Sr2Sc2B4O11 (P-1) by r2SCAN meta-GGA → F_vib(50 K) 95 meV per atom, F_vib(100 K) 93 meV per atom, F_vib(200 K) 85 meV per atom, F_vib(298 K) 71 meV per atom, F_vib(600 K) -4 meV per atom, F_vib(1000 K) -154 meV per atom
double perovskite CoCa2TeO6 by r²SCAN+U → specific heat at constant volume at 298 K 0.534 J/g·K
γ-TeO2 by r2SCAN meta-GGA → ωLO,max 818 cm⁻¹
GeO2 (Cc) by r2SCAN meta-GGA (remark: signs depend on the cell's orientation) → SHG coefficient d11 1.89 pm/V, SHG coefficient d13 -1.30 pm/V, SHG coefficient d12 -1.08 pm/V, SHG coefficient d32 -0.70 pm/V, SHG coefficient d31 0.47 pm/V, SHG coefficient d33 0.24 pm/V
Fe6O7F5 (C2) by r²SCAN+U (remark: without LO-TO splitting) → ω_max(Γ) 727 cm⁻¹
TiSr6O8 (Fm-3m) by r2SCAN meta-GGA → hole Fröhlich coupling constant 4.7, electron Fröhlich coupling constant 3.9
MoNb2O6 (P2/c) by r²SCAN+U → specific heat at constant volume at 298 K 0.451 J/g·K
SrPtGe3 (I4mm), holes by r²SCAN with spin–orbit coupling (remark: The undoped crystal's own electrons and holes change the coefficient by 10 μV/K or more up to 10²¹ per cm³ at 300 K, up to 10²¹ at 600 K and up to 10²¹ at 900 K, and the second set's often at heavier doping and lower temperature too. Those values, of which some even have their sign reversed, hang on the overlap, and on giving electrons and holes the same relaxation time. HSE06 gives these bands no gap) → S at carrier concentration 1e+18 cm⁻³ and T = 300 K -3 uV/K, S at carrier concentration 1e+19 cm⁻³ and T = 300 K -3 uV/K, S at carrier concentration 1e+20 cm⁻³ and T = 300 K -3 uV/K, S at carrier concentration 1e+21 cm⁻³ and T = 300 K -2 uV/K
γ-CaSO4 (P6422) by r2SCAN meta-GGA → 11 component of the elastic stiffness tensor in Voigt notation 110 GPa, 12 component of the elastic stiffness tensor in Voigt notation 38.6 GPa, 13 component of the elastic stiffness tensor in Voigt notation 37.8 GPa, 33 component of the elastic stiffness tensor in Voigt notation 152 GPa, 44 component of the elastic stiffness tensor in Voigt notation 33.8 GPa
Bi2CuZr6 (P-62m) by r2SCAN meta-GGA → average self-force constant of Zr 127 N/m, average self-force constant of Cu 117 N/m, average self-force constant of Bi 153 N/m
CrV2MoO6 (R3) by r²SCAN+U → average self-force constant of Cr 334 N/m, average self-force constant of V 277 N/m, average self-force constant of Mo 356 N/m, average self-force constant of O 215 N/m
NASICON-type AgHf2P3O12 by r2SCAN meta-GGA → volume 14.2 Å^3/atom
V2ZnCuO7 (C2), at 300 K by r2SCAN meta-GGA → cubic-to-harmonic force ratio in percent at classical thermal displacements 16, Γ_4ph as a percentage of Γ_total for heat-carrying phonons 31, Wigner coherence term as a percentage of total κL 33
Hg3AsS4Cl (P63mc), conduction electrons by HSE06 with spin–orbit coupling → S at carrier concentration 1e+18 cm⁻³ and T = 300 K -435 uV/K, S at carrier concentration 1e+19 cm⁻³ and T = 300 K -240 uV/K, S at carrier concentration 1e+20 cm⁻³ and T = 300 K -74 uV/K
In2GeS (I-42d) by r²SCAN+rVV10 and r²SCAN → largest squared electromechanical coupling factor for thickness-shear vibration 0.7 %, highest transverse thin-film piezoelectric coefficient e31,f 0.18 C/m2, maximum piezoelectric energy-harvesting figure of merit (FOM) 0.2 GPa
TiAl2CaO6 (C2/c), conduction electrons by HSE06 with spin–orbit coupling (remark: The electrons are so heavy that they may hop rather than move in bands, which the calculation assumes) → S at carrier concentration 1e+18 cm⁻³ and T = 900 K -844 uV/K, S at carrier concentration 1e+19 cm⁻³ and T = 900 K -646 uV/K, S at carrier concentration 1e+20 cm⁻³ and T = 900 K -448 uV/K, S at carrier concentration 1e+21 cm⁻³ and T = 900 K -248 uV/K